* gas-phase abstraction reaction of GeCl2 with SiH3 to give GeCl and SiH3Cl: ωB97X-D3(BJ) Ge-Cl distance (reacting bond in the first reactant) 2.17 Å, Ge-Cl Mayer bond order (reacting bond in the first reactant) 1.10, Hirshfeld charge on the Ge in the first reactant 0.37 e
* gaseous GeCl2(NMe3), name: dichloro(trimethylamine)germanium: ωB97X-D3(BJ) Ge-Cl distance (center to ligand) 2.236 Å, Ge-N distance 2.175 Å, Cl-Ge-Cl angle 99 degrees, Cl-Ge-N angle 92 degrees